Calculated properties

Crystal	Space group	Method	Result
Al2 Pt3 Zn1 Zr3	Amm2	r²SCAN	L* value 80; colour parameter a* 0.00; yellowness (b*) 6; chroma C* 6
In1 Sn1 Sr1 Zn2	I4mm	r²SCAN	interband contribution to ε2 at 0.5 eV 22; interband contribution to ε2 at 0.75 eV 16; interband contribution to ε2 at 1 eV 13; interband contribution to ε2 at 1.25 eV 21; interband contribution to ε2 at 1.5 eV 24; interband contribution to ε2 at 2 eV 24
LaSc4In5	P4/mmm	r²SCAN	interband contribution to ε2 at 0.5 eV 43; interband contribution to ε2 at 0.75 eV 54; interband contribution to ε2 at 1 eV 40; interband contribution to ε2 at 1.25 eV 37; interband contribution to ε2 at 1.5 eV 28; interband contribution to ε2 at 2 eV 21
FeZrBr7	Pc	r²SCAN+U+rVV10	electron band mass 33.00 m₀
NiCu5Al2	P4/mmm	r²SCAN	interband contribution to ε2 at 3 eV 12; interband contribution to ε2 at 5 eV 8.3
Cu1 Si2 Sr1	P21/m	r²SCAN	unsigned quadrupole coupling constant (QCC) of Cu 10.5 MHz; Cu NQR frequency ν_NQR (highest line) 5.48 MHz
Li12Mo5O17	P-1	r²SCAN+U shifted to the HSE06 gap	RI (long-wavelength limit) 2.21; ion-clamped dielectric constant 4.91; 589 nm refractive index 2.24; birefringence in the long-wavelength limit 0.148; birefringence Δn at 589 nm 0.329; direct optical absorption onset E_onset at 1 μm⁻¹ 1.75 eV
Rb2PuO4	I4/mmm	r²SCAN+U	avg. Bader vol. (Rb) 25.8 Å^3; avg. Bader vol. (Pu) 13.8 Å^3; avg. Bader vol. (O) 15.8 Å^3
Ga3 Ir1 Sc3 Si2	P-62m	r²SCAN	interband contribution to ε2 at 3 eV 21; interband contribution to ε2 at 5 eV 11
C20H18N2O2S2	P-1	r²SCAN+rVV10	occupation n_2p per N atom 3.5; N 2p-band center vs. VBM (occupied states) -6.54 eV; occupation n_3p per S atom 3.8; S 3p-band center vs. VBM (occupied states) -3.29 eV
Eu3 Pt2	R-3	r²SCAN	average volume per atom 26.9 A^3/atom
Co2 Hf3 Zn3	P-62m	r²SCAN	volume dependence of the magnetic moment, ∂ln m/∂ln V 4.15; hydrostatic bulk modulus 126 GPa
Cu1 Pr2 S5 Tm1	Cmc21	r²SCAN	hole effective mass along the a axis 0.36 m₀; c-axis hole effective mass 1.3 m₀; mh* along b 5.9 m₀
CePmO2I2	P4mm	r²SCAN+rVV10	me* in the ab plane 1.6 m₀
Cu3 Se3 Sr1	R-3	r²SCAN	intensity reflection coefficient at 450 nm 22 %; intensity reflection coefficient at 550 nm 16 %; intensity reflection coefficient at 633 nm 15 %; intensity reflection coefficient at 650 nm 15 %
As2 Cr2 Sr1	I4/mmm	r²SCAN with spin–orbit coupling	magneto-crystalline anisotropy energy density K_MCA 0.72 MJ/m³; E_MAE 0.23 meV per magnetic atom